Simulation summary

Within HSEsol, neutral H in an interstitial position (H_i) in hexagonal Ti6CoGa2 in P-62m (27-atom simulation cell) is found to have a density of states within about 0.4 eV of the Fermi level of 0.750 states/eV per atom.
Zn replacing Pt (Zn_Pt) in rhombohedral PtTe in R-3m (1 out of 14) was studied in r2SCAN+rVV10, where its density of states within about 0.4 eV of the Fermi level equals 0.436 states/eV per atom.
Ag replacing Pt (Ag_Pt) (next to 4 Co, 4 Mn, 2 Ni and 2 Pt) in monoclinic Mn3Co2Pt2Ni5 in Pm (1 out of 4) was studied in DFT-PBEsol, where its density of states within about 0.4 eV of the Fermi level equals 1.250 states/eV per atom, its spin polarisation near the Fermi level equals 9.05 %, its net spin moment of the cell equals 28.96 μB and its largest spin moment on one atom equals 3.140 μB.
Cd replacing Ag (Cd_Ag) in tetragonal La2AgBi in P4/mmm (1 out of 8) was studied in OFR2, where its density of states within about 0.4 eV of the Fermi level equals 0.893 states/eV per atom.
Within DFT-PBEsol, tetragonal Zr4NiGa in I422 is found to have a density of states within about 0.4 eV of the Fermi level of 1.112 states/eV per atom.
Within hybrid DFT (HSE06), Cu replacing Zn (Cu_Zn) in tetragonal Mg6IrZn in I4/mmm (1 out of 9) is found to have a density of states within about 0.4 eV of the Fermi level of 0.257 states/eV per atom.
Within rev-vdW-DF2, Mg2Ni3Si in R-3m is found to have a density of states within about 0.4 eV of the Fermi level of 0.439 states/eV per atom.
A neutral Mg-site vacancy (V_Mg) (4-fold site) in triclinic Mg5Zn4Al4 in P-1 (26-atom simulation cell) was studied in DFT (LDA), where its density of states within about 0.4 eV of the Fermi level equals 0.387 states/eV per atom.
Within r2SCAN+SOC, tetragonal Mg10NiRh7Bi2 in I4/mmm (far configuration) is found to have a density of states within about 0.4 eV of the Fermi level of 0.462 states/eV per atom.
Br replacing O (Br_O) in tetragonal cupric oxide in P4_2/mmc (1 out of 16) was studied in DFT (r2SCAN) (remark: doubtful: a missing or small moment may come from starting with too little spin, or none), where its density of states within about 0.4 eV of the Fermi level equals 0.560 states/eV per atom.
In replacing Zn (In_Zn) in rhombohedral Ca3ZnO in R-3m (1 out of 7) was studied in hybrid DFT (HSE06), where its density of states within about 0.4 eV of the Fermi level equals 0.397 states/eV per atom.
Within hybrid DFT (HSE06), Sn replacing Mg (Sn_Mg) (13-fold site) in hexagonal Mg2Ga in P-62c (Sn doping level: 4.17%) is found to have a density of states within about 0.4 eV of the Fermi level of 0.289 states/eV per atom.